Simulation summary

| Compound | Space group | Case | Functional | Remark | Specific surface energy [J m-2] |
|---|---|---|---|---|---|
| Pd5Zn6 | C2/m, No. 12 | (110) facet, 10.5 Å film | DFT-HSE06 | doubtful: it includes the strain energy of another functional's geometry | 1.2 |
| SrRhSn | P4/nmm, No. 129 | (100) facet, 13.4 Å film | HSEsol | doubtful: it includes the strain energy of another functional's geometry | 0.8 |